{"compound": "LiNbO3-type ZnSnO3", "space_group": "R3c", "system": "Pd substituting for Sn, 1 in 8", "method": "DFT (r2SCAN)", "substitutional energy [eV]": 4.49}
{"compound": "Ba2TiNbO6", "space_group": "Fm-3m", "system": "Pt substituting for Ti, 1 in 4", "method": "DFT (r2SCAN)", "remark": "doubtful: a missing or small moment may come from starting with too little spin, or none", "substitutional energy [eV]": 8.09}